Calculated properties

| crystal | system | functional | remark | quadrupole coupling C_Q of ¹⁷O [MHz] |
|---|---|---|---|---|
| amorphous InGaZnO4 of low density (5.53 g/cm³) | O atom (bonded to 2 In and 1 Ga; 3.44 Å from the defect) at an O vacancy (charge +2; the missing O was bonded to 1 In and 2 Ga; nearest metals In at 2.3 Å, Ga at 2.5 Å, Zn at 2.9 Å, Ga at 3.1 Å and Ga at 3.5 Å) | LAK on r2SCAN geometries | such values missed their lab check; a learned potential made the glass | 4.58 |